Calculated properties

near-interface Ge vacancy in SiO2/Si0.5Ge0.5(001) (Si0.5Ge0.5 pseudomorphic to Si), 3.3 Å into Si0.5Ge0.5 from interface 2, local environment 2 Ge + 2 Si
functional: HISS
remark: one site in one model; not converged with the cell's size; the same calculation in HSE06 missed its lab check
+1/0 trap level above the Si0.5Ge0.5 valence band edge: 0.14 eV